DFT results

According to DFT-r2SCAN, Y8CoAg2 (space group C2/m, #12) has an avg. distance from Ag to its 9 NNs of 3.182 Å.